First-principles data

Crystal	System	Theory	⁷³Ge quadrupolar coupling constant [MHz]	N↑ − N↓ in the atom's Voronoi cell [electrons]
quartz-type GeO₂	Al substitutional on Ge, charge +1, spin 1, about C2 symmetry, nucleus: Ge with 4 O at 1.71 to 1.86 Å, 1.86 Å from the atom with the most spin, mean of 2 alike	PBEsol on HSE06 geometries	-40.9	-0.009